| formula | space group | functional | formation energy from the elements [eV per atom] |
|---|---|---|---|
| C3 Er10 Pb4 | No. 139 | r²SCAN | -0.75 |
| Ir1 Si2 | No. 225 | r²SCAN+rVV10 | -0.52 |